Simulation summary

Calculations on Bi2PbSnO6 (R-3) with PBE yield a m_h* (harmonic average over directions) of 1.176 mₑ, a VRH shear modulus G of 31.60 GPa, an aggregate Young's modulus Y (VRH) of 80.76 GPa, an elastic tensor component C11 of 117.4 GPa and an elastic tensor component C12 of 62.49 GPa.